[GAM] Nb2Pd4InGa in Pmmm, +2.25% shear strain between [001] and [100]: density of states within about 0.2 eV of the Fermi level = 0.728 states/eV per atom, energy relative to the unstrained cell = 2.995 meV/atom, shear stress = 2.549 GPa
[r2SCAN meta-GGA] Mn3FeB3C in Pm, +0.8% biaxial strain in the (001) plane: density of states within about 0.2 eV of the Fermi level = 0.434 states/eV per atom, spin polarisation near the Fermi level = -6.03 %, largest spin moment on one atom = 2.479 μB
[WC] tetragonal RuCuAl3 intermetallic in I4mm, +6.75% shear strain between [110] and [001]: density of states within about 0.2 eV of the Fermi level = 0.279 states/eV per atom, energy relative to the unstrained cell = 20.02 meV/atom
[DFT-LDA] tetragonal U4Ir4TlIn intermetallic in P4/m: density of states within about 0.2 eV of the Fermi level = 2.092 states/eV per atom, spin polarisation near the Fermi level = 32.35 %, largest spin moment on one atom = 0.389 μB
[optB88-vdW] Nb6MoRu in Pmmm: density of states within about 0.2 eV of the Fermi level = 0.699 states/eV per atom
[DFT-LDA] tetragonal CrCo8 intermetallic in I4/mmm (remark: doubtful): density of states within about 0.2 eV of the Fermi level = 1.451 states/eV per atom, spin polarisation near the Fermi level = -35.59 %, largest spin moment on one atom = 1.332 μB
[r2SCAN meta-GGA] Ta3Mo5 in Imm2, +2% biaxial strain in the (100) plane: density of states within about 0.2 eV of the Fermi level = 0.514 states/eV per atom, energy relative to the unstrained cell = 19.16 meV/atom, mean in-plane stress, positive in tension = 9.152 GPa
[WC] rhombohedral Zr3VC3N in R3m: density of states within about 0.2 eV of the Fermi level = 0.235 states/eV per atom